Calculated properties

Methanesulfonic acid adsorbed on amorphous HfO2 with 6.7 OH/nm² (simulation cell cross-section 1.19 nm²) was studied in transition-state theory on rev-vdW-DF2//r2SCAN+rVV10 (remark: not checked against measurements; one patch of a glass that a learned potential made), where its Arrhenius E_des for intact molecular desorption at 250 °C equals 0.98 eV, its log10 of the molecular desorption rate constant in s⁻¹ at 150 °C equals 6.1, its log10 of the molecular desorption rate constant in s⁻¹ at 250 °C equals 8.4, its log10 of the molecular desorption rate constant in s⁻¹ at 350 °C equals 9.9 and its log10 of the molecular desorption rate constant in s⁻¹ at 450 °C equals 11.0.

Within r²SCAN, an O atom (bonded to 3 Ga; 3.92 Å from the defect) at interstitial H (charge -1; as H on metal; nearest metals Ga at 1.6 Å, Ga at 2.0 Å, Ga at 2.8 Å, In at 3.2 Å and In at 3.2 Å) in amorphous In-Ga oxide (In:Ga = 1:1) (remark: such values missed their lab check; a learned potential made the glass; usually not the lowest form at this charge) is found to have a ¹⁷O QCC (C_Q) of 5.33 MHz and an electric field gradient asymmetry parameter of 0.48.

H in an interstitial position in cubic Y2O3 (charge 0, spin 1/2, about C3 symmetry, nucleus: Y with 6 O at 2.26 to 2.33 Å and 1 H at 2.44 Å, 2.44 Å from the atom with the most spin, mean of 4 alike) was studied in PBEsol on HSE06 geometries (remark: this charge is never the stable one; the isotropic part lacks core polarization), where its isotropic part of the ⁸⁹Y hyperfine tensor equals 5.63 MHz and its anisotropic ⁸⁹Y hyperfine parameter b (A∥ = a + 2b) equals -0.25 MHz.

Within r2SCAN + SOC + Boltzmann transport with a constant relaxation time, PbIn4Sr3 (Cmcm) (structure optimized with r2SCAN, axes chosen so that c > b > a) (remark: the same calculation in r2SCAN missed its lab check on Hall coefficients for a constant mean free path; the mean Hall coefficient's sign depends on the scattering that is assumed; so anisotropic that a polycrystal's value can lie far from the mean) is found to have a weak-field ordinary Hall coefficient at 295 K with the magnetic field along the a axis of -30.7 ×10⁻¹⁰ m³/C, an initial slope dρ_H/dB of the ordinary Hall resistivity for B ∥ b at 295 K (negative if electron-like) of 4.24 ×10⁻¹⁰ m³/C, a weak-field ordinary Hall constant at 295 K for a c-axis field (positive if hole-like) of 73.4 ×10⁻¹⁰ m³/C and a direction-averaged ordinary low-field Hall coefficient R_H at 295 K (negative for electrons) of 15.6 ×10⁻¹⁰ m³/C.

Within r2SCAN+rVV10, cubic rocksalt (B1) Al0.67Sc0.33N with 33.3% gallium substitution on the cation sublattice (zero pressure, one Sc16Al16Ga16N48 SQS) (remark: this method missed its lab check) is found to have a relative energy with respect to the wurtzite phase of 238.5 meV per formula unit.

H2O adsorbed on a full inhibitor layer of trimethoxy(propyl)silane (bound by Si(nPr)(OMe)3 + H* → SiC5H13O2* + CH4O; 1.6 per nm²) on amorphous Ta2O5 with 4.7 OH/nm² (simulation cell cross-section 1.27 nm²) was studied in r2SCAN+rVV10 (remark: one patch of a glass that a learned potential made; the slab has a lower form), where its d_min(O_molecule–H_surface) equals 1.76 angstrom, its d_min(H_molecule–O_surface) equals 1.92 angstrom and its net Bader charge of the adsorbed molecule equals 0.01 e.

A substitutional Y impurity in diamond cubic Si (net magnetization 1 μB (q = 0), 0 μB (q = -1)) was studied in DD-r2SCAN (remark: such values missed their lab check), where its vertical emission energy for recombination of a conduction band electron with the defect in charge state 0 equals 0.44 eV, its vertical photoionization energy for electron emission from charge state -1 equals 0.73 eV, its vertical transition energy for radiative hole capture, initial charge state -1 equals 0.42 eV and its vertical photoionization energy for hole emission from charge state 0 equals 0.71 eV.

Within PBE0-D3(BJ), the gas-phase reaction ZrCl3(acac) → ZrCl3 + acac (acac: acetylacetonato) is found to have a shortest Zr-O bond length to the leaving ligand in the reactant of 2.062 angstrom, a d_max(Zr-O) to the leaving ligand in the reactant of 2.127 angstrom, a total Wiberg-Mayer bond index to the leaving ligand of 1.12, a Bader charge of the leaving ligand in the reactant of -0.62 e and a D_e (frozen fragment geometries) of 606 kJ/mol.